## (010)-oriented Ba2SrSb2 surface (space group P21/c, #14), top layer Ba, then Ba and Sr
r2SCAN+rVV10 results
outward displacement of the outermost Ba atoms relative to the slab centre: -0.77 angstrom

## sodium silicide (NaSi) (space group C2/c, #15), point defect Ga(Si), site (0.06, 0.2, 0.69), multiplicity 8, Wyckoff letter f
r2SCAN with HSE06 band edges results
PL band width W(300 K) for electron capture by the 0 state: 0.34 eV

## rock-salt TiN (space group Fm-3m), dilute W solute
r²SCAN results
remark: it replaces Ti; with a chemical potential of -2.86 eV for the replaced atom
impurity solution energy relative to its pure element: 0.89 eV

## Au2(Se2O5)(SeO3)2 (space group C2/c, #15), point defect N(O), site (0.1, 0.01, 0.5), multiplicity 8, Wyckoff letter f
r2SCAN with HSE06 band edges results
ZPL energy for hole capture by the -1 charge state: 2.28 eV
E_rel (h⁺ capture at q = -1): 0.65 eV
mean phonon energy ħω for hole capture at q = -1: 60 meV
classical hole capture barrier (q = -1): 1.02 eV
vertical emission energy for radiative hole capture by the -1 state: 1.63 eV
FWHM at 300 K of the luminescence from hole capture by a centre of charge -1: 0.51 eV

## AgInTeSe (space group Cc, #9), point defect Sn(In)
r2SCAN+rVV10 with HSE06 band edges results
E(1+/0) - E_VBM: 0.91 eV
E_CBM - E(1+/0): 0.02 eV

## Y3InO6 (space group R-3), Sn on In's site, site 3a at 0 0 0, in the growth that favours it most
r2SCAN with HSE06 band edges results
formation energy in the +1 charge state with the Fermi level at the valence band maximum: -3.14 eV
formation energy in the -1 charge state with the Fermi level at the valence band maximum: 6.26 eV

## fct iron platinum, silicon dissolved at low concentration
r²SCAN results
remark: it replaces Fe; with a chemical potential of -0.43 eV for the replaced atom
impurity solution energy relative to its pure element: -1.26 eV

## SnTe (space group Pnma), Li on Sn's site
r2SCAN+rVV10 with HSE06 band edges results
E(0/1−) - E_VBM: 0.00 eV
E_CBM - E(0/1−): 0.46 eV

## MgCdZn2Te4 (space group I-42m, #121), point defect H(i)
HSE results
E(1+/1−) - E_VBM: 1.17 eV
E_CBM - E(1+/1−): 1.06 eV

## (001)-oriented CoNi7Si8 surface (space group P-1, #2), top layer Ni4Si4, then CoNi3Si4
r²SCAN results
isotropic part of the surface stress tensor (positive for tension): -0.3 N/m

## (100)-oriented monoclinic Y2MoO6 surface, top layer O, then O and Y
r²SCAN results
surface energy per unit area: 1.1 J/m2

## monoclinic hafnium dioxide (space group P21/c, #14), F(O)-N(O) associate
HSE results
remark: shallow levels aren't counted
lower limit of the stable charge-state range: -1 e

## Ba3Lu4O9 (space group R3, #146)
r²SCAN results
ΔE_hull: 0.0 meV/atom
cohesive energy: 6.55 eV/atom
volumetric mass density: 8.07 g/cm^3

## Mg7NiO8 (space group P4/mmm), (001) surface, ending in Mg2O2 over MgNiO2, from the bulk band edges
HSE results
conduction band minimum below the vacuum level: 0.4 eV

## ordered Ba0.5Ca0.5O (space group Pnma, #62), point defect F(O), 4c site at fractional coordinates (0.16, 0.25, 0.75), growth optimized for forming this defect
r2SCAN with HSE06 band edges results
remark: further charges may be stable
formation energy in the +1 charge state with the Fermi level at the valence band maximum: -3.02 eV

## titania (TiO2), Al–vacancy pair moving on the Ti sublattice, anatase, q = -5
CCSD(T) embedded in RPA+ results
remark: The guest and the vacancy have formal charges of one sign, so they may repel, and be kept together only by the definition; this method missed its lab check
diffusion barrier in the (1 0 -1) plane: 2.33 eV

## orthorhombic scandium tungstate
r²SCAN results
minimum W–O interatomic distance: 1.77 angstrom
minimum Sc–O interatomic distance: 2.07 angstrom

## In1.792Lu0.208O3 (space group Ia-3, #206), randomly mixed alloy
HSE results
calculated band gap Eg: 3.0 eV

## (001)-oriented Ba2Ag2NiO2Se2 surface (space group I4/mmm, #139), top layer a half-occupied layer of Se, then Ba, from the bulk band edges
HSE results
conduction band minimum below the vacuum level: 3.7 eV

## (101)-oriented Sr3Cd8Ge4 surface (space group I4/mmm, #139), top layer a half-occupied layer of Sr, then Cd and Cd
r²SCAN results
WF: 3.4 eV

## SrBiCuSe3 (space group P21/m, #11), neutral point defect Vac(Sr), μ_Sr at the Sr-rich limit
r2SCAN+rVV10 results
energy of formation: 4.3 eV

## YNiGaGe2 (space group Cmmm), (010) surface, ending in GaGe over Ni
r²SCAN results
surface energy per unit area: 1.3 J/m2

## InGeSe (space group R-3m), self-trapped electron
r2SCAN+rVV10 results
remark: no self-trapped carrier was found
energy gain upon self-trapping: 0.00 eV

## CaZnFe(AsO4)2(O2) (space group P-1, #2), (112) surface, top layer a half-occupied layer of Ca, then O
r2SCAN+U results
calculated energy gap at the surface: 0.26 eV